PBEsol+D3(BJ) run on rhombohedral CaHSbZn (space group R3m, no. 160), (11-20) facet, 8.6 Å film finished: ionization potential (IP) = 4.29 eV
r2SCAN+rVV10 run on orthorhombic Al2AsInSb2 (space group Imm2, no. 44), (010) facet, 19.4 Å film finished: ionization potential (IP) = 5.13 eV